Computed values

amorphous Si3N4 with 4.3 NH2 and 4.3 NH per nm², H2O adsorbed on a full inhibitor layer of 1,2,4-triazole (bound by triazole + NH2* → C2H2N3* + NH3; 3.4 per nm²), 1.16 nm² cell | transition-state theory on optB88-vdW//r2SCAN+rVV10 (remark: r2SCAN+rVV10 missed its lab check on layers' densities and losses; one patch of a glass that a learned potential made; the slab has a lower form) | Arrhenius activation energy E_a,des for desorption of the intact molecule, T = 250 °C: 0.65 eV | log10[k_des,mol (s⁻¹)] at 150 °C: 8.8 | log10[k_des,mol (s⁻¹)] at 250 °C: 10.3 | log10[k_des,mol (s⁻¹)] at 350 °C: 11.3 | log10[k_des,mol (s⁻¹)] at 450 °C: 12.0
Si(100)-2×1 fully covered by H–Si–Si–OH dimers with the same orientation along the row, reaction O-H* + MoCl5 → O-MoCl4* + HCl, 1.18 nm² cell, gas at 10 Pa | transition-state theory on rev-vdW-DF2//r2SCAN+rVV10 (remark: not checked against measurements; a lower, reacted state exists; other bonds change too) | E_a for desorption of the gaseous product (Arrhenius, 250 °C): 0.21 eV | log10 k in s⁻¹ for the product desorption step at 250 °C: 12.7
clean (111) surface of copper, HfCl4 adsorbed on a full inhibitor layer of phenylphosphonic acid (bound by PhPO3H2 → PC6H6O3* + ½ H2; 4.7 per nm²), less one molecule per cell,, 1.48 nm² cell | optB88-vdW//r2SCAN+rVV10 (remark: not checked against measurements; it binds more strongly between the inhibitors) | molecular adsorption energy, E(surface + molecule) − E(surface) − E(molecule): -0.73 eV
clean (110) surface of tungsten, reaction [C4H9S]* + Hf(OiPr)4 → OiPr* + [C4H9S]Hf(OiPr)3 (Hf(OiPr)4 = tetraisopropoxohafnium) at a full inhibitor layer of butanethiol (bound by BuSH → C4H9S* + ½ H2; 6.1 per nm²), less one molecule per cell,, 1.48 nm² cell, gas at 10 Pa | transition-state theory on optB88-vdW//r2SCAN+rVV10 (remark: not checked against measurements; from a constrained structure, not a true saddle; the reference layer relaxed to a lower form; with estimated vibrations) | lg(k/s⁻¹) for the reaction starting from the adsorbed state, 250 °C: -52.5
amorphous HfO2 with 6.7 OH per nm², reaction O-H* + Hf(NO3)4 → O-Hf(NO3)3* + HNO3 at a full inhibitor layer of (dimethylamino)trimethylsilane (bound by SiMe3(NMe2) + H* → SiC3H9* + C2H7N; 2.5 per nm²), less one molecule per cell,, 1.19 nm² cell, gas at 10 Pa | transition-state theory on optB88-vdW//r2SCAN+rVV10 (remark: not checked against measurements; from a constrained structure, not a true saddle; one patch of a glass that a learned potential made; the true top may be higher; with estimated vibrations) | log10 of the net rate per site in s⁻¹ at 150 °C, for this reaction in the absence of competing ones: -2.2 | log10 of the net rate per site in s⁻¹ at 250 °C, for this reaction in the absence of competing ones: 0.8 | log10 of the net rate per site in s⁻¹ at 350 °C, for this reaction in the absence of competing ones: 2.1
methylated amorphous SiO2 with 2.8 Si-CH3/nm² and 1.4 OH/nm² (model of SiOCH), hydridodimethylaluminium adsorbed on a full inhibitor layer of (dimethylamino)trimethylsilane (bound by SiMe3(NMe2) + H* → SiC3H9* + C2H7N; 0.7 per nm²), 1.45 nm² cell | transition-state theory on HSE06-D3(BJ)//r2SCAN+rVV10 (remark: not checked against measurements; one patch of a glass that a learned potential made; the slab may have a lower form; with estimated vibrations) | Arrhenius activation energy E_a,des for desorption of the intact molecule, T = 250 °C: 0.84 eV | log10[k_des,mol (s⁻¹)] at 150 °C: 8.9 | log10[k_des,mol (s⁻¹)] at 250 °C: 10.9 | log10[k_des,mol (s⁻¹)] at 350 °C: 12.2
wurtzite CoO(0001) with 5.7 bridging OH per nm² (a model of native cobalt oxide), bis(dimethylamino)dimethylsilane adsorbed, 1.40 nm² cell | rev-vdW-DF2//r2SCAN+rVV10 (remark: not checked against measurements; includes a rearrangement of the surface; this method nearly closes the oxide's gap) | molecular adsorption energy, E(surface + molecule) − E(surface) − E(molecule): -0.71 eV
a-MoO3 surface (4.1 OH nm⁻²) representing the native oxide of molybdenum, HfCl4 adsorbed on a full inhibitor layer of pyridine (bound by pyridine → C5H4N* + H*; 2.0 per nm²), 1.46 nm² cell | rev-vdW-DF2//r2SCAN+rVV10 (remark: not checked against measurements; its electronic state is in doubt; one patch of a glass that a learned potential made) | molecular adsorption energy, E(surface + molecule) − E(surface) − E(molecule): -1.83 eV
clean (10-10) surface of ruthenium, reaction Hf(NMe2)4 → Hf(NMe2)3* + NMe2* (Hf(NMe2)4 = tetrakis(dimethylamido)hafnium) at a full inhibitor layer of (dimethylamino)trimethylsilane (bound by SiMe3(NMe2) → SiC5H14N* + ½ H2; 2.2 per nm²), 0.92 nm² cell | r2SCAN+rVV10 (remark: an unconfirmed saddle; r2SCAN+rVV10's magnetism here may be an artefact; the inhibitors move aside, over an unknown barrier) | net Bader charge of the reacting Ru atom at the TS: 0.09 e | net Bader charge of the reacting Hf atom at the TS: 2.32 e | net Bader charge of the reacting N atom at the TS: -1.10 e
pristine (100) surface of TiN, reaction MoO2Cl2 → MoO2Cl* + Cl* at a full inhibitor layer of methanethiol (bound by MeSH → CH3S* + ½ H2; 6.2 per nm²), 1.78 nm² cell | r2SCAN+rVV10 (remark: other bonds change too) | transition-state Mo–Cl distance (reacting atoms): 3.49 angstrom | transition-state Cl–Ti distance (reacting atoms): 2.87 angstrom
clean (0001) surface of cobalt, reaction Ru(tmm)(CO)3 → C7H5O3Ru* + H* (by C-H scission; Ru(tmm)(CO)3 = tricarbonyl(trimethylenemethane)ruthenium) at a full inhibitor layer of trimethoxy(propyl)silane (bound by Si(nPr)(OMe)3 → SiC6H15O3* + ½ H2; 1.4 per nm²), 1.47 nm² cell, gas at 10 Pa | transition-state theory on rev-vdW-DF2//r2SCAN+rVV10 (remark: not checked against measurements; from a constrained structure, not a true saddle; the inhibitors move aside, over an unknown barrier; the rate leaves out the wait in a deeper state, so may be far too fast; the top may be a constrained point on the way into the layer; with estimated vibrations) | lg(k/s⁻¹) for the reaction starting from the adsorbed state, 250 °C: 7.3
hydroxylated (0001) surface of hexagonal La2O3 with 10.0 OH groups per nm², reaction [C6H6N]* + MoCl5 → Cl* + [C6H6N]MoCl4 at a full inhibitor layer of aniline (bound by aniline + OH* → C6H6N* + H2O; 3.3 per nm²), less one molecule per cell,, 1.20 nm² cell | optB88-vdW//r2SCAN+rVV10 (remark: not checked against measurements; the adsorbed precursor is ionized, so this holds only at about one per cell; the slab has a lower form; the surface has many forms, and lower ones may exist) | activation barrier from the adsorbed state: 0.19 eV
hydroxylated monoclinic ZrO2(-111) (4.5 bridging OH per nm²) bearing the product of O-H* + MoO2Br2 → O-MoO2Br* + HBr, reaction MoO2Br* + H2 → (MoO2Br·H2)* (with its H-H bond parted), 1.33 nm² cell | r2SCAN+rVV10 (remark: a structure isn't fully relaxed) | length of the new H-O bond in the product (shorter of two): 0.96 Å | length of the new H-O bond in the product (longer of two): 0.97 Å
amorphous Al2O3 with 7.2 OH per nm², WOCl4 adsorbed on a full inhibitor layer of aniline (bound by aniline + OH* → C6H6N* + H2O; 4.5 per nm²), less one molecule per cell,, 1.11 nm² cell, gas at 10 Pa | transition-state theory on optB88-vdW//r2SCAN+rVV10 (remark: not checked against measurements; one patch of a glass that a learned potential made; the slab has a lower form; with estimated vibrations) | log₁₀ of the equilibrium fractional surface coverage of the undissociated molecule at 400 °C, reactions excluded: -7.2
clean (110) surface of molybdenum, reaction C4H10N* + H2 → BuNH2 + H* at a full inhibitor layer of butylamine (bound by BuNH2 → C4H10N* + ½ H2; 5.9 per nm²), 1.54 nm² cell, gas at 10 Pa | transition-state theory on rev-vdW-DF2//r2SCAN+rVV10 (remark: r2SCAN+rVV10 missed its lab check on layers' densities and losses; a barrierless path may exist; a higher saddle may lie on the way) | log10 of the reverse rate constant in s⁻¹ at 250 °C: 9.0 | log10 of the reactive uptake coefficient at 250 °C: -5.9